DFT results

- splitting of surface-bound Si$_{3}$H$_{8}$ into adsorbed SiH$_{3}$SiH$_{2}$SiH$_{2}$ and one hydrogen adatom on the silicon-terminated (10$\bar{1}$2) face of TaSi$_{2}$ precovered with 6.5 iodine atoms per square nanometer, surface cell area 1.53 nm²: RPBE//rev-vdW-DF2 (remark: the surface itself rearranges; the search may have missed a lower arrangement of the layer; the barrier may be far too high, as the top wasn't joined to the reactant; no saddle, as the path falls straight to the products; further bonds break past the saddle) E$_{a}$,app along the proposed path (gas-phase reactant as reference) 3.21 eV